Computed values

At the HSE06 level, the (10-11) surface of Ir3Sn4 (R-3m) (7.1 Å film) (remark: doubtful) shows a DOS within ~0.2 eV of EF of 0.346 states/eV per atom.
According to HSE06, a neutral nitrogen-site vacancy (site 3 of 7) in monoclinic Sc₄InAl₂N₇ (No. 8) (42-atom supercell) has a calculated widest band gap in the vicinity of the Fermi level of 0.979 eV and a calculated E_LUMO − E_HOMO of 0.000 eV.
According to HSE06, a neutral zinc-on-lanthanum antisite in cubic La₂ZnGe (No. 225) (supercell size: 32 atoms, reference: pure elements) (remark: doubtful: it includes the strain energy of another functional's geometry) has a formation energy of 1.04 eV.
At the PBEsol level, monoclinic Pt₄Au (No. 12) shows a DOS within ~0.4 eV of EF of 1.249 states/eV per atom, a GH of 57.88 GPa, a polycrystalline Young's modulus (Hill) of 161.7 GPa, an isotropic Poisson ratio (VRH) of 0.397, a longitudinal sound velocity vl (polycrystalline) of 4.004 km s⁻¹ and a speed of sound (shear waves, polycrystal) of 1.657 km s⁻¹.
At the GFN1-xTB (tight binding) level, an antimony atom occupying a molybdenum lattice site (site 2 of 2) in orthorhombic WTiMo₂S₈ (No. 25) (on 1 of 4 sublattice sites) (remark: doubtful: it relaxed to a cell whose proportions differ from the given one's by over 8%) shows a DOS within ~0.4 eV of EF of 0.374 states/eV per atom.
According to r²SCAN, tetragonal Ag₄CuIn (No. 123) has a unit-cell edge length a of 3.010 Å and a cell parameter along the c axis of 11.40 Å.
According to r²SCAN, neutral nitrogen at an interstitial site in tetragonal FeIr₄ZnGa₂ (No. 123) (32-atom supercell) has a largest atomic shift in the host crystal of 0.284 Å.
According to LDA, an aluminum atom occupying a gallium lattice site in tetragonal Ti₃MoGa₂ (No. 123) (on 1 of 8 sublattice sites) (remark: doubtful: it includes the strain energy of another functional's geometry) has a substitution energy E_sub of 0.26 eV.
At the PET-MAD-S 1.6 (machine-learned potential) level, a boron atom occupying a carbon lattice site (site 4 of 4) in triclinic Ta₇VC₈ (No. 2) (on 1 of 16 sublattice sites) shows a substitution energy E_sub of -0.12 eV.
At the rVV10 level, rhombohedral ordered Ga₀.₆Al₀.₄P₀.₆Sb₀.₄ (No. 160) shows a DOS within ~0.4 eV of EF of 0.050 states/eV per atom.
According to HSE06, the (100) surface of Zr2PdGe2 (P4/mbm) (9.9 Å film) has a calculated VBM–CBM gap of 0.00 eV.
According to HSE12s, rhombohedral Hf₂Mn₃Ga (No. 166) has a DOS within ~0.4 eV of EF of 0.523 states/eV per atom.
According to r²SCAN, neutral hydrogen at an interstitial site in orthorhombic Ga₂MnWO₈ (No. 65) (24-atom supercell) has a cell spin magnetic moment of 7 μB and a highest spin moment of any atom of 3.341 μB.
At the EV93 level, CaPdO3 (P6322) (remark: doubtful) shows an electron band mass of 2.38 m₀.
According to r²SCAN, Li substituting for Nb in L12 NbRu3 (Pm-3m) (1 in 8) has a DOS within ~0.4 eV of EF of 1.085 states/eV per atom.
At the N12 level, a (010)-oriented orthorhombic Zr₄Co surface (No. 72) (6.3 Å thin film) shows a DOS within ~0.2 eV of EF of 1.571 states/eV per atom.